Simulation summary

r²SCAN gives Pb2Pd (space group I4/mcm) ((001) in-plane biaxial strain of +1.5%) a unit-cell parameter a of 7.042 angstrom, a c lattice constant of 5.827 angstrom, a density ρ of 11.97 g/cm3, a nearest-neighbor distance averaged over all atoms of 2.979 angstrom, a minimum distance from Pd to its nearest neighbors of 2.913 angstrom and a longest Pd bond length in the first coordination shell of 3.013 angstrom. As measured, unstrained Pb2Pd (CuAl2 type, I4/mcm) has a = 6.849, c = 5.833 Å (X-ray diffraction). rev-vdW-DF2 predicts that S4WZr (space group P2/m) (under an applied pressure of 1 GPa) has a unit-cell parameter a of 5.735 angstrom, a lattice constant b of 3.381 angstrom, a c lattice constant of 5.887 angstrom, a density ρ of 5.867 g/cm3, a nearest-neighbor distance averaged over all atoms of 2.458 angstrom and a minimum distance from Zr to its nearest neighbors of 2.535 angstrom.